{"formula": "AbC BcA-stacked ZrSSe/ZrSe2 heterobilayer with ZrSSe on top, ordered Se-Zr-S from the bottom", "case": "anion positions in capital letters, lowest plane first, strained to remove the lattice mismatch", "xc": "r2SCAN+rVV10", "remark": "not checked against measurements", "Ev(Γ) vs. top-surface vacuum level [eV]": -5.837, "layer 1 contribution to the VBM (layers counted from the bottom) [%]": 99, "layer 2 contribution to the VBM (layers counted from the bottom) [%]": 1, "M-point conduction-band minimum (CBM) measured from the upper-surface vacuum level [eV]": -5.184, "layer-resolved CBM weight (layer 1, numbered bottom to top) [%]": 54, "layer-resolved CBM weight (layer 2, numbered bottom to top) [%]": 46}
{"formula": "cubic CoSi2", "sg": "Fm-3m, No. 225", "case": "randomly placed Rh atoms on Co sites, 9% of Co sites, equivalent to 2.9 per 100 total lattice sites", "xc": "PBEsol", "d_min(Rh–Rh) [Å]": 3.74, "d_min(Rh–Co) [Å]": 3.75, "d_min(Rh–Si) [Å]": 2.40, "d_min(Co–Co) [Å]": 3.71, "d_min(Co–Si) [Å]": 2.27, "d_min(Si–Si) [Å]": 2.51}
{"formula": "4H-SiC", "case": "Ga–Mg defect pair (Ga_Si–Mg_Si), 4H polytype, charge state 0, point group Cs", "xc": "HSE06 at r2SCAN's lattice", "mean Mg–C distance (defect Mg to 4 C neighbours) [Å]": 2.120}
{"formula": "Aurivillius-phase SrBi2Ta2O9", "sg": "Cmc2_1, No. 36", "case": "Co at an interstitial site", "xc": "HSE06", "shortest Co–O bond length, q = +5 [Å]": 1.78, "shortest Co–O bond length, q = +4 [Å]": 1.78, "shortest Co–O bond length, q = +3 [Å]": 1.83, "shortest Co–O bond length, q = +2 [Å]": 1.95, "shortest Co–O bond length, q = +1 [Å]": 1.94}
{"formula": "sapphire (Al2O3)", "case": "F–Ga defect pair (F_O–Ga_Al), charge 0, spin 1/2, about C1 symmetry, nucleus: O with 3 Al at 1.81 to 1.93 Å and 1 Ga at 2.25 Å, 2.25 Å from the atom with the most spin", "xc": "HSE06", "remark": "this charge is never the stable one", "¹⁷O principal hyperfine coupling constant (smallest in magnitude) [MHz]": -66.8, "¹⁷O HFC principal value Aii (second largest in magnitude) [MHz]": -67.0, "¹⁷O principal hyperfine coupling constant (largest in magnitude) [MHz]": -94.8, "core-polarization contribution to the ¹⁷O isotropic hyperfine coupling constant [MHz]": 6.39}
{"formula": "c-In2O3", "case": "Mg–Zr defect pair (Mg_In–Zr_In), charge +1, spin 1/2, on the In site with 6 O at a mean 2.18 Å and the In site with 6 O at a mean 2.19 Å, about C1 symmetry, nucleus: In with 6 O at 2.13 to 2.19 Å, 2.19 Å from the atom with the most spin", "xc": "PBEsol on HSE06 geometries", "remark": "the isotropic part lacks core polarization", "indium-115 isotropic HFC constant [MHz]": -132, "b(¹¹⁵In) (A∥ = a + 2b) [MHz]": -2.21}
{"formula": "Ge(111) with one F on each top Ge atom", "case": "etch step (*Ge)GeF3 + Cl2(g) → *GeCl + GeClF3(g) (Cl2 breaking the last Ge-Ge back bond; once the site has reacted with 2 F2), 1.25 nm² supercell", "xc": "r2SCAN+rVV10", "remark": "an adsorbed atom starts beneath the surface", "ΔZPE of reaction (separated reactants → separated products) [eV]": 0.02}
{"formula": "amorphous SiO2 with 4.1 OH/nm²", "case": "band of the bend of OH bonded to Si (mixed with the antisymmetric Si-O stretch of O bonded to two Si; the lower in wavenumber of 2 such; one mode per cell) at the reacting site before the step O-H* + O-SiMe2(NMe2)* → (O)2SiMe2* + HNMe2 (earlier: SiMe2(NMe2)2 binds at O-H and loses NMe2 as HNMe2), 1.5 nm² surface cell", "xc": "PBEsol", "remark": "such values missed their lab check in r2SCAN+rVV10; one small patch, and a learned potential made the glass", "ν̃_harm [cm^-1]": 1120}
{"formula": "bare Mo(110)", "case": "Zn atom (bonded to 2 C, and to 4 Mo of the surface) of intact adsorbed ZnMe2, coverage 0.89 per nm²", "xc": "r2SCAN ΔSCF on r2SCAN+rVV10 geometries", "remark": "not checked against measurements; at best metastable, as a reacted form is lower", "core-level Zn 2p3/2 binding-energy shift (relative to Zn bonded to 2 C in gaseous ZnMe2, after adding the adsorbate-free surface's work function) [eV]": -2.84, "initial-state part of the Zn 2p3/2 shift (relative to Zn bonded to 2 C in gaseous ZnMe2, after adding the adsorbate-free surface's work function) [eV]": 0.79, "final-state (screening) part of the Zn 2p3/2 shift (relative to Zn bonded to 2 C in gaseous ZnMe2, after adding the adsorbate-free surface's work function) [eV]": -3.63}
{"formula": "near-interfacial O_i defect in an a-HfO2/a-InGaZn4O7 stack", "case": "5.1 Å deep in a-InGaZn4O7 from interface 2, coordination 2 Ga + 2 Zn (q = 0), 2 Ga + 2 Zn (q = -2)", "xc": "HISS", "remark": "one site in one model; a metastable level in HSE06; the glass itself may hold the carrier; the defect moves or rebonds away from this site; the same calculation in HSE06 missed its lab check", "thermodynamic charge-state transition energy (0/-1) measured from the valence band top of amorphous InGaZn4O7 [eV]": 2.67}
{"formula": "cubic Ta", "sg": "Im-3m, No. 229", "case": "interstitial Pd diffusion", "xc": "RPBE on r2SCAN geometries", "remark": "the same calculation in r2SCAN missed its lab check", "maximum saddle-point energy along the path, referenced to the guest atom on a substitutional site [eV]": 4.14}
{"formula": "indium gallium oxide (amorphous, 3 In per 1 Ga)", "case": "Ga atom (bonded to 5 O; 2.24 Å from the defect) at interstitial H (charge +1; as a hydroxyl; nearest metals Ga at 2.2 Å, In at 2.6 Å, In at 2.6 Å, In at 2.7 Å and In at 2.7 Å)", "xc": "LAK on r2SCAN geometries", "remark": "such values missed their lab check; a learned potential made the glass", "⁷¹Ga quadrupolar coupling constant C_Q [MHz]": 16.1}
{"formula": "aqueous cleavage of the Ti-N bond of Ti(NH2)3-NHTi(NH2)3 (a cluster model of a nitrogen-rich nitride of Ti) by H3PO4", "case": "with 3 extra explicit water molecules and 1 M etchant, route where the new group first attaches to the metal", "xc": "ωB97M-V/C-PCM//B3LYP-D4", "remark": "this method missed its lab check; the change with temperature is unreliable; the metal has fewer neighbors than in many solids, so may react far more easily than its film; the metal may hold too few waters; ωB97M-V's barriers on metals are below measured ones; forms with a further bridge, which can be much lower, were left out", "log10 k (Eyring, per bond, k in s⁻¹, 80 °C, 1 M etchant)": 5.7, "log10 k (Eyring, per bond, k in s⁻¹, 160 °C, 1 M etchant)": 7.1}
{"formula": "ClF3 on free-standing single-layer h-BN", "case": "0.74 intact molecules per nm²", "xc": "rev-vdW-DF2//r2SCAN+rVV10", "remark": "not checked against measurements", "adsorption energy (negative if bound) [eV]": -0.41}
{"formula": "rutile SnO2", "sg": "P4_2/mnm, No. 136", "case": "Mn-on-Sn substitution, charge 0, spin 3/2, about D2h symmetry, nucleus: O with 1 Mn at 1.96 Å and 2 Sn at 2.09 Å, 1.96 Å from the atom with the most spin, mean of 2 alike", "xc": "DD-PBE0 on HSE06 geometries", "¹⁷O isotropic hyperfine coupling constant [MHz]": 2.10, "electron–nuclear dipolar coupling constant T for ¹⁷O (A∥ = A_iso + 2T) [MHz]": 3.01, "CQ(¹⁷O) [MHz]": 7.39, "atomic spin population (Voronoi partitioning) [electrons]": -0.014}
{"formula": "monoclinic HfO2", "sg": "P2_1/c, No. 14", "case": "Si–vacancy defect pair (Si_Hf–V_O), oxygen site having 3 hafnium neighbours, mean distance 2.08 Å, excess of spin-up over spin-down worth 0 μB at charge -2 and 1 μB at charge -3, charge -2 relaxed to a metastable form", "xc": "HSE06", "remark": "it has rearranged away from the named sites; one charge is never the lowest (negative U); the host also self-traps holes; such energies were too low in their lab check", "Eem for hole capture at q = -3 (vertical, if radiative) [eV]": 3.75}
{"formula": "gaseous Co(OC6H5)Cp", "xc": "r2SCAN-D4//ωB97X-D3(BJ)", "remark": "a ground state's spin is unsure", "energy of the doublet relative to the quartet [kJ/mol]": -10.2}
{"formula": "rhombohedral Bi2Te3", "case": "Zn at an interstitial site", "xc": "r2SCAN+rVV10", "QTAIM charge of the Zn atom with the defect in the +2 charge state [e]": 0.56}
{"formula": "Mn-for-Ti substitution at the (101) twin boundary of C54-TiSi2", "case": "areal solute density 1.24 atoms/nm², lattice parameters ordered a < b < c", "xc": "r²SCAN", "remark": "the functionals differ on the solute's moment", "magnetic moment at the Mn solute site [μ_B]": 2.06}
{"formula": "CoPtO2", "sg": "R-3m", "xc": "RPBE", "remark": "not checked against measurements", "aa component of the squared intraband plasma frequency, (ħω_p,aa)² [eV²]": 27.2, "c-axis Drude plasma energy squared [eV²]": 0.0376}
{"formula": "HF-exposed β-Si3N4(10-10) with 4.5 NH2/nm² and 4.5 NH/nm², after 6.0 HF/nm² had adsorbed", "case": "1.32 nm² supercell", "xc": "HSE06//r2SCAN+rVV10", "energy of the highest occupied electronic state in the slab's upper half, with the vacuum level at zero [eV]": -5.16, "vacuum-referenced CBM projected on the upper half of the slab [eV]": -0.62}
{"formula": "boron ingress at the (100) face of copper", "case": "1.7 boron atoms nm⁻², surface to subsurface (depth ≤ 2.15 Å), most stable site in each region", "xc": "rev-vdW-DF2", "remark": "not checked against measurements", "overall energy barrier without zero-point correction [eV]": 0.52, "zero-point energy (ZPE) contribution to the activation barrier [eV]": -0.02, "kinetic prefactor (300 °C) [s⁻¹]": 6.7e+12}
{"formula": "reaction Al(hfac)(CH3)2* → Al(hfac)(CH3)* + CH3* on Al/Cu-terminated θ-CuAl2(101)", "case": "hfac: hexafluoroacetylacetonate", "xc": "harmonic transition-state theory on rev-vdW-DF2", "remark": "this method missed its lab check on barriers; the barrier may be far too high, as the top wasn't joined to the reactant; no saddle, as the path falls straight to the products", "log10 kf(200 °C) in s⁻¹": 3.5, "log10 kf(300 °C) in s⁻¹": 5.0, "log10 kf(400 °C) in s⁻¹": 6.1, "common logarithm of the rate constant of the back reaction in s⁻¹ per site, at 300 °C and unit coverages": 0.9, "log10 of the reactive sticking coefficient at 300 °C": -0.3}
{"formula": "amorphous In-Zn oxide (In:Zn = 5:1)", "case": "In atom (bonded to 5 O; 3.22 Å from the defect) at interstitial H (charge -1; as a hydroxyl; nearest metals Zn at 2.6 Å, In at 2.6 Å, In at 2.7 Å, In at 2.8 Å and In at 2.8 Å)", "xc": "HSE06 on r2SCAN geometries", "remark": "such values missed their lab check, which had only other elements; a learned potential made the glass; it may ionize in a larger cell; metals trap two of the electrons, and in HSE06 such forms are almost never as stable as charge +1; includes a lasting rearrangement of the glass; the sign means little, as η is near 1", "indium-115 quadrupolar coupling C_Q [MHz]": 131}